Calculated properties

Calculations on V_As near the HfO$_{2}$/GaAs(110) interface (5.0 Å into the GaAs from interface 1, the upper (110) face of GaAs against HfO2, at a site bonded to 4 Ga) with HSE06 (remark: one site in one model; one charge is only metastable; this method missed its lab check) yield a trap energy E$_{T}$ − E$_{V}$ for the +3/+1 transition, with respect to the GaAs valence band of -0.10 eV, an E$_{C}$ − E$_{t}$ (+3/+1, GaAs) of 1.35 eV, a thermodynamic charge-state transition energy (+3/+1) measured from the valence band top of amorphous HfO$_{2}$ of 3.33 eV, a CTL (+3/+1) depth below the a-HfO$_{2}$ CBM of 2.23 eV, a trap energy E$_{T}$ − E$_{V}$ for the +2/+1 transition, with respect to the GaAs valence band of -0.31 eV and an E$_{C}$ − E$_{t}$ (+2/+1, GaAs) of 1.56 eV.
With HSE06, we obtain for an O vacancy in the interfacial region between Al$_{2}$O$_{3}$ and the As-terminated GaAs(001) substrate (1.8 Å into the amorphous Al2O3 from interface 1, the upper As-terminated (001) face of GaAs against Al2O3, at a site bonded to 3 Al) (remark: one site in one model; one charge is only metastable; the glass itself may hold the carrier; this method missed its lab check) a trap energy E$_{T}$ − E$_{V}$ for the 0/-1 transition, with respect to the GaAs valence band of 1.51 eV, an E$_{C}$ − E$_{t}$ (0/-1, GaAs) of -0.26 eV, a thermodynamic charge-state transition energy (0/-1) measured from the valence band top of amorphous Al$_{2}$O$_{3}$ of 5.47 eV, a CTL (0/-1) depth below the a-Al$_{2}$O$_{3}$ CBM of -0.03 eV, a trap energy E$_{T}$ − E$_{V}$ for the 0/-2 transition, with respect to the GaAs valence band of 1.47 eV and an E$_{C}$ − E$_{t}$ (0/-2, GaAs) of -0.22 eV.